Computed values

Task: estimate the HSE06 result for nickel replacing aluminum in alpha-Al2O3 (R-3c, rhombohedral) (net charge -1, spin quantum number 1, approx. C3 local symmetry).
Answer: total spin-up minus spin-down population of the Al atoms 0.00 electrons, total spin-up minus spin-down population of the Ni atoms 1.72 electrons and total spin-up minus spin-down population of the O atoms 0.28 electrons

Q: What does DD-PBE0 on HSE06 geometries give for the nitrogen–gallium complex (N_i–Ga_Al) in wurtzite AlN (charge state +2, total spin 1/2, approximate point group C1)?
A: The total spin-up minus spin-down population of the Al atoms is 0.08 electrons, the total spin-up minus spin-down population of the Ga atoms is 0.00 electrons and the total spin-up minus spin-down population of the N atoms is 0.92 electrons.